Computed values

Task: estimate the PET-OMat-S (machine-learned potential) result for the (100) surface of Ni<sub>2</sub>ZrGe<sub>2</sub> [I4/mmm, #139] (3.8 Å thick).
Answer: surface energy 1.54 J/m²

Q: What does PBEsol give for the (100) surface of IrGeSe [P2<sub>1</sub>, #4] (11.2 Å thick)?
A: The surface energy is 1.03 J/m².

Task: estimate the PBEsol result for the (010) surface of Ga<sub>5</sub>PAs<sub>3</sub>Sb [Imm2, #44] (4.0 Å thick).
Answer: surface energy 0.55 J/m²

Q: What does HSE06 give for the (001) surface of SrGa<sub>2</sub>Al [Pnma, #62] (5.7 Å thick) (remark: doubtful: it includes the strain energy of another functional's geometry)?
A: The surface energy is 0.82 J/m².